{"formula": "the aqueous cleavage of the Ta-O bond of TaO(OH)2-OTaO(OH)2 (a cluster model of Ta2O5) by H3PO4", "case": "6 further explicit waters, etchant at 1 mol/L, a path on which the metal first binds the new group", "xc": "ωB97M-V/SMD//B3LYP-D4", "remark": "this method missed its lab check; includes the metal's uptake of water; the metal may hold too few waters; forms with a further bridge, which can be much lower, were left out", "ΔEel of INT3 relative to the separated reactants, bond intact and a new non-water group on the metal [kJ/mol]": -169.8, "electronic energy of the fourth saddle point (Ta–O dissociation step) relative to the separated-reactant asymptote [kJ/mol]": -162.4, "electronic energy ΔE of the product complex referenced to the free reactants [kJ/mol]": -193.0}
{"formula": "4H-silicon carbide", "case": "complex formed by a substitutional scandium impurity at the silicon site and a substitutional boron impurity at the carbon site (Sc(Si)–B(C)), in its lowest form at each charge", "xc": "HSE06", "remark": "not checked against measurements", "relaxation volume ΔV_rel of the 0 charge state [Å³]": 11.5, "strain derivative of the formation energy in charge state 0 under tensile biaxial strain in the (001) plane [meV/%]": -291, "rate of change of the formation energy with uniaxial-stress tensile strain along [100], q = 0, lowest value over orientations [meV/%]": -177, "rate of change of the formation energy with uniaxial-stress tensile strain along [100], q = 0, highest value over orientations [meV/%]": -84}
{"formula": "adsorbed CH2CHCH on the Ni-terminated δ-phase Ni2Si(100) slab (lattice parameters b < a < c) with a preadsorbed Si coverage of 15.3 nm⁻²", "case": "1.05 nm² cell", "xc": "optB88-vdW//rev-vdW-DF2", "remark": "the same calculation in rev-vdW-DF2 missed its lab check on clean surfaces; the surface itself rearranges", "formation energy ΔEf with respect to gaseous CH4 and H2 [eV]": 2.31, "shift in adsorption energy vs. the clean surface (positive if weaker) [eV]": -0.55}
{"formula": "Ir(111) surface with a (2×2) overlayer of O in fcc hollows at 0.25 ML coverage", "case": "band of the symmetric C-H stretch of CH3 bonded to C (one mode per cell) at the reacting site after the step Ru(EtCp)2 → C14H17Ru* + H* (Ru(EtCp)2 dissociates at a C-H bond of an ethyl's CH3), 1.0 nm² cell", "xc": "rev-vdW-DF2", "remark": "such values missed their lab check in r2SCAN+rVV10; the product may have lower forms", "harmonic vibrational wavenumber ν̃ [cm⁻¹]": 2931}
{"formula": "Ni on the Al site at the metastable RuAl(110)‖O-terminated α-quartz SiO2(0001) coincidence interface", "case": "substituting on the most open Al site, one solute atom per 1.26 nm², matched at 10:6 surface cells, rotated by 0°, SiO2 strained by 1.1% and -1%", "xc": "r2SCAN", "remark": "not checked against measurements; an idealized interface, with no sites tried inside the SiO2; the partner has distorted; the clean interface may be only metastable; the host has moments that may be an artifact; the interface was relaxed in a higher electronic state", "E_seg vs. substitutional solute in bulk RuAl (E_seg < 0: segregation favored) [eV]": 0.31}
{"formula": "chlorine-terminated silicon (111) with one chlorine atom on each outermost silicon atom", "case": "O atom (bonded to 2 Si of the surface) of reacted H2O2 (split into H2O (with no bond to the surface) and O (on Si)), coverage 0.87 per nm²", "xc": "PBEsol ΔSCF on r2SCAN+rVV10 geometries", "remark": "not checked against measurements; other products may be lower", "O 1s binding energy shift relative to the O atom bonded to H and O in gas-phase H2O2 [eV]": -4.23}
{"formula": "amorphous aluminum tin zinc oxide (Al:Sn:Zn = 1:2:4 in atomic ratio) with interstitial hydrogen", "case": "mean over sites", "xc": "r2SCAN + transition-state theory", "remark": "a learned potential made the glass; not checked against measurements", "log10 of the intersite proton jump rate in Hz at 100 °C, lowest-barrier hop between O sites, charge state +1": 5.8, "log10 of the intersite proton jump rate in Hz at 250 °C, lowest-barrier hop between O sites, charge state +1": 7.8, "log10 of the intersite proton jump rate in Hz at 400 °C, lowest-barrier hop between O sites, charge state +1": 9.0}
{"formula": "a-In-Zn-O (cation ratio In:Zn = 5:1)", "case": "O atom (bonded to 4 In; 2.82 Å from the defect) at an O vacancy holding one H (charge +1; as H on metal; the missing O was bonded to 3 In; nearest metals In at 2.0 Å, In at 2.3 Å, In at 2.3 Å, Zn at 3.0 Å and In at 3.4 Å)", "xc": "r2SCAN", "remark": "such values missed their lab check; a learned potential made the glass", "¹⁷O quadrupole coupling C_Q (eQV_zz/h) [MHz]": 1.89, "EFG asymmetry parameter η": 0.52}
{"formula": "β-Si3N4(0001) with surface group densities of 6.0 nm⁻² for OH and 6.0 nm⁻² for NH", "case": "etch step (*N)Si(OH)3 + H2O(g) + H2O(g) → *NH + H2O(g) + Si(OH)4(g) (H2O breaking the last Si-N back bond, with a second H2O as the proton's relay; once the site has reacted with 2 H2O), 1.50 nm² cell", "xc": "transition-state theory on HSE06-D3(BJ)//r2SCAN+rVV10", "remark": "r2SCAN+rVV10 missed its lab check on barriers; a higher saddle may lie on the way; the reference surface relaxed to a lower form; the surface is metastable, as it has a lower form", "log10 of the forward rate constant (s⁻¹) at 25 °C, starting from the adsorbed reactant": -22.5, "log10 of the forward rate constant (s⁻¹) at 250 °C, starting from the adsorbed reactant": -8.4, "log10 of the forward rate constant (s⁻¹) at 600 °C, starting from the adsorbed reactant": -1.0}
{"formula": "H at an interstitial site near the interface between (1-100)-oriented 4H-SiC and its SiO2 overlayer", "case": "5.6 Å into the amorphous SiO2 from interface 2, bonded to 1 O at charge +1, bonded to 1 O at charge -1", "xc": "TASK", "remark": "one site in one model; shallow levels aren't counted; includes a wider rearrangement of the stack; its rebonding leaves an atom further out short of a bond; involves a charge that breaks a bond of the interface's own; the H stays a proton, with its electrons on the stack's own atoms; its depth differs with its charge", "equilibrium charge state for EF = E_VBM of 4H-SiC [e]": 1, "equilibrium defect charge with EF aligned to the bottom of the conduction band of 4H-SiC [e]": -1}
{"formula": "CH2CCHCCH–ScSi(010) adsorption system (scandium/silicon surface termination, Miller indices in the c < a < b setting)", "xc": "detailed balance with unit sticking on optB88-vdW//rev-vdW-DF2", "remark": "the same calculation in rev-vdW-DF2 missed its lab check on binding energies", "base-10 logarithm of the desorption rate constant in s⁻¹ at 200 °C": -18.8, "base-10 logarithm of the desorption rate constant in s⁻¹ at 300 °C": -12.1, "base-10 logarithm of the desorption rate constant in s⁻¹ at 400 °C": -7.5}
{"formula": "adsorbate-free Ru(0001)", "case": "band of the bend of SiH bonded to three Ru (the lower in wavenumber of 2 such; one mode per cell) at the reacting site after the step SiH3(NiPr2) → SiH3* + NiPr2*, 1.0 nm² cell", "xc": "PBEsol", "remark": "not checked against measurements; the product may have lower forms", "integrated IR absorption intensity per cell, polarised along the surface normal [km/mol]": 2.6}
{"formula": "amorphous oxide with a metal composition of In:Ga:Zn = 5:1:3", "case": "O atom (bonded to 1 In, 1 Ga and 2 Zn; 3.21 Å from the defect) at an O vacancy holding one H (charge -1; as H on metal; the missing O was bonded to 2 In and 2 Zn; nearest metals In at 1.7 Å, In at 2.0 Å, Zn at 2.3 Å, Zn at 2.9 Å and Ga at 3.6 Å)", "xc": "HSE06 on r2SCAN geometries", "remark": "such values missed their lab check; a learned potential made the glass; it may ionize in a larger cell; metals trap two of the electrons, and in HSE06 such forms are almost never as stable as charge +1", "¹⁷O quadrupole coupling C_Q (eQV_zz/h) [MHz]": -3.47}
{"formula": "reaction of CoH(PF3)4(g) with 2 SiH3N(CH3)2(g) to give CoSi2(s), 4 PF3(g), 2 CH3NCH2(g) and 9/2 H2(g)", "xc": "rev-vdW-DF2", "remark": "this method missed its lab check, putting depositions too far uphill", "ΔEel for the reaction [eV]": 3.27, "Gibbs free energy of reaction at 200 °C and 1 bar partial pressure of each gas [eV]": -2.37, "Gibbs free energy of reaction at 300 °C and 1 bar partial pressure of each gas [eV]": -3.38, "Gibbs free energy of reaction at 400 °C and 1 bar partial pressure of each gas [eV]": -4.40}
{"formula": "a-In-Zn-O (cation ratio In:Zn = 1:2)", "case": "In atom (bonded to 6 O; 3.92 Å from the defect) at an O vacancy (charge +2; the missing O was bonded to 2 In and 1 Zn; nearest metals In at 2.1 Å, Zn at 2.2 Å, In at 2.3 Å, Zn at 2.6 Å and Zn at 3.2 Å)", "xc": "r2SCAN", "remark": "not checked against measurements; a learned potential made the glass; without the cell's charged background, about 0.2 eV higher per unit of positive charge; with the core hole its sign may differ", "ΔEB(In 1s, initial state) with respect to the pristine-film In average [eV]": -0.17, "initial-state In 1s core-level binding energy shift relative to the same atom in the defect-free structure [eV]": 0.02}
{"formula": "bixbyite yttria", "case": "complex formed by a substitutional silicon impurity at the yttrium site and a substitutional germanium impurity at the yttrium site (Si(Y)–Ge(Y)), in its lowest form at each charge", "xc": "HSE06", "remark": "its two charges lie on unlike sites or axes; not checked against measurements", "trap level Et − Ev (0/2+) [eV]": 3.35, "∂(ε(+2/0) − E_VBM)/∂P [meV/GPa]": 45, "∂(E_CBM − ε(+2/0))/∂P [meV/GPa]": -16}
{"formula": "uncovered, distorted (100) face of TaN in its cubic phase", "case": "O atom (bonded to C and Ti, and to Ta of the surface; one of 4 alike) of intact adsorbed Ti(OiPr)4, coverage 0.65 per nm²", "xc": "PBEsol ΔSCF on r2SCAN+rVV10 geometries", "remark": "not checked against measurements; the thin slab distorts; the surface is metastable, as it has a lower form; the slab is probably too thin, so it may be 0.4 eV off; the hole is probably overscreened in this small cell", "core-level O 1s binding-energy shift (relative to O bonded to C and Ti in gaseous Ti(OiPr)4, after adding the adsorbate-free surface's work function) [eV]": -0.74}
{"formula": "[Ti(C3H3O4)2(OH)2(H2O)] = [Ti(C3H2O4)2(OH)(H2O)]⁻ + H2O + H⁺ in water", "case": "ligand, in any protonation state: malonate", "xc": "ωB97M-V/SMD//B3LYP-D4 with 12 explicit outer waters", "remark": "this method missed its lab check; the method's mean absolute error on like measurements is 1.6 log units", "ionisation constant pKa at 25 °C": -0.7, "ΔrG° at 25 °C [kJ/mol]": -4.0}
{"formula": "the gas-phase protolysis Pt(CH3)(NH2)(CO)2 + NH3 → Pt(NH2)2(CO)2 + CH4", "xc": "transition-state theory with Eckart tunneling on PBE0-D3(BJ)//ωB97X-D3(BJ)", "remark": "the same calculation in ωB97M-V missed its lab check on rates", "log10 of the high-pressure-limit rate constant (cm³ molecule⁻¹ s⁻¹) at 100 °C": -40.7, "log10 of the high-pressure-limit rate constant (cm³ molecule⁻¹ s⁻¹) at 200 °C": -35.1, "log10 of the high-pressure-limit rate constant (cm³ molecule⁻¹ s⁻¹) at 300 °C": -31.3, "log10 of the high-pressure-limit rate constant (cm³ molecule⁻¹ s⁻¹) at 400 °C": -28.6}
{"formula": "bixbyite indium(III) oxide", "sg": "Ia-3", "case": "substitutional tellurium impurity at the oxygen site (Te(O)), net spin 0 μB at charge +4 and 1 μB at charge +3", "xc": "HSE06", "remark": "it has rearranged away from the named sites; one charge is never the lowest (negative U); from an extrapolated curve; such values missed their lab check", "reorganisation energy λ for q = +3, starting at the q = +4 equilibrium geometry [eV]": 1.13, "Huang–Rhys factor S for relaxation in charge state +3 from the geometry of charge state +4": 49}
{"formula": "dissociation of adsorbed Ni(CH2CHCH2)2 into adsorbed Ni(CH2CHCH2)(CH2CCH2) and adsorbed H on the Si-terminated (111) surface of NiSi2 precovered with 7.8 H per nm²", "case": "1.15 nm² cell", "xc": "rev-vdW-DF2", "remark": "the layer rearranges into a higher form than its reference, and a lower one may exist; the barrier may be too low, as DFT didn't follow the whole path", "breaking C-H bond distance at the TS [angstrom]": 1.74, "abs(ν_imag) at the TS, rigid slab [cm⁻¹]": 763, "transition-state net Bader charge of the adsorbate [e]": -1.38, "ZPE correction to Ea,fwd [eV]": -0.17}
{"formula": "cluster of 3 Fe atoms on a single layer of 1T-HfS2", "case": "lowest form found, unreacted with the surface", "xc": "PBEsol", "remark": "the same calculation in r2SCAN+rVV10 missed its lab check; a much lower form may have been missed; rests on an intact structure that is metastable against reacting with the surface; the heaped form may be barely stable, or a saddle", "energy required to detach a single atom from the cluster onto the bare surface as an isolated adatom [eV]": 0.05}
{"formula": "aqueous conversion of [Hf(C4H2O4)(OH)2(H2O)5] (dodecahedral, singlet, ligand bound by 1 carboxyl O) to [Hf(C4H3O4)(OH)3(H2O)2] (octahedral, singlet, ligand bound by 1 carboxyl O, protonated at carboxyl O)", "case": "balanced by liquid water; ligand, in any protonation state: maleate", "xc": "PBE0-D3(BJ)/SMD//B3LYP-D4 with no outer waters", "remark": "not checked against measurements", "standard Gibbs energy change at 25 °C [kJ/mol]": -25.3}
{"formula": "clean GaN(10-10)", "case": "F atom (bonded to B; one of 2 alike) of intact adsorbed BF3, coverage 1.01 per nm²", "xc": "HSE06 ΔSCF on r2SCAN+rVV10 geometries", "remark": "its lab check passed, but had no case like this; partly dissociated, with a bond stretched by over 18%", "EB(F 1s) (adsorbate-free surface E_vac = 0, calibrated to one experimental line) [eV]": 690.41}
{"formula": "a-Ga-Zn-O (cation ratio Ga:Zn = 1:2)", "case": "O atom (bonded to 1 Ga and 3 Zn; to 1 Ga and 2 Zn without the defect; 3.36 Å from the defect) at an O vacancy holding one H (charge -1; as H on metal; the missing O was bonded to 1 Ga and 3 Zn; nearest metals Ga at 1.8 Å, Zn at 2.1 Å, Zn at 2.2 Å, Zn at 2.8 Å and Zn at 3.2 Å)", "xc": "r2SCAN", "remark": "not checked against measurements; a learned potential made the glass; metals trap two of the electrons, and in HSE06 such forms are almost never as stable as charge +1; without the cell's charged background, about 0.2 eV higher per unit of positive charge; with the core hole its sign may differ", "ΔEB(O 1s, initial state) with respect to the pristine-film O average [eV]": 0.39, "initial-state O 1s core-level binding energy shift relative to the same atom in the defect-free structure [eV]": 0.12}
{"formula": "amorphous oxide with a metal composition of In:Ga:Zn = 10:1:1", "case": "In atom (bonded to 6 O and 1 H; to 6 O without the defect; 1.96 Å from the defect) at interstitial H (charge -1; as H on metal; nearest metals In at 1.7 Å, In at 2.0 Å, In at 3.1 Å, In at 3.5 Å and Ga at 3.7 Å)", "xc": "r2SCAN", "remark": "such values missed their lab check, which had only other elements; a learned potential made the glass; usually not the lowest form at this charge", "QCC C_Q for In-115 [MHz]": 141, "EFG asymmetry parameter η": 0.89}
{"formula": "gaseous As(iPr)3", "case": "name: triisopropylarsine", "xc": "r2SCAN-D4//ωB97X-D3(BJ)", "ionization energy (adiabatic) [eV]": 7.22}
{"formula": "hafnon (hafnium orthosilicate)", "case": "complex formed by hydrogen at an interstitial site and a substitutional lanthanum impurity at the hafnium site (H(i)–La(Hf)), in its lowest form at each charge", "xc": "HSEsol", "remark": "not checked against measurements", "trap level Et − Ev (+/2+) [eV]": 0.13, "∂(ε(+2/+1) − E_VBM)/∂P [meV/GPa]": -7, "∂(E_CBM − ε(+2/+1))/∂P [meV/GPa]": 30}
{"formula": "hydroxylated m-HfO2(-111) surface with 2.3 nm⁻² terminal OH, 2.3 nm⁻² bridging OH and 2.3 nm⁻² H2O", "case": "reaction O-H* + AlCl3 → O-AlCl2* + HCl (first ligand exchange), 1.31 nm² cell", "xc": "r2SCAN+rVV10", "remark": "other bonds change too", "TS bond length of the new H-Cl bond [angstrom]": 1.50, "TS bond length of the new Al-O bond [angstrom]": 1.92, "TS bond length of the scissile O-H bond [angstrom]": 1.29, "TS bond length of the scissile Al-Cl bond [angstrom]": 3.34, "TS imaginary frequency (lower bound) [cm⁻¹]": 259}
{"formula": "gaseous TiPh(OMe)3", "case": "name: trimethoxo(phenyl)titanium", "xc": "ωB97X-D3(BJ)", "centre-to-ligand Ti–C distance [angstrom]": 2.079, "centre-to-ligand Ti–O distance [angstrom]": 1.782, "min ∠C-Ti-O [degrees]": 105, "θ_max(C–Ti–O) [degrees]": 106, "smallest O–Ti–O bond angle [degrees]": 112, "θ_max(O–Ti–O) [degrees]": 114}
{"formula": "adsorbate-free Co(0001)", "case": "C atom (in CH3; bonded to 3 H, and to 3 Co of the surface) of the adsorbed product of the step GaMe3 → GaMe2* + Me*, coverage 1.19 per nm²", "xc": "PBEsol ΔSCF on r2SCAN+rVV10 geometries", "remark": "its lab check passed, but had no case like this; the product may have lower forms", "C 1s core-level binding energy relative to EF (calibrated against one experimental peak) [eV]": 283.93}
{"formula": "YAl3N4", "sg": "Cm", "case": "Be on Al's site, an ordered alloy, on the 2a site with 4 N neighbours at a mean 1.92 Å", "xc": "HSE06", "remark": "the host's gap may be too narrow; not checked against measurements", "trap level Et − Ev (−/0) [eV]": 1.31, "trap depth Ec − Et (−/0) [eV]": 2.42}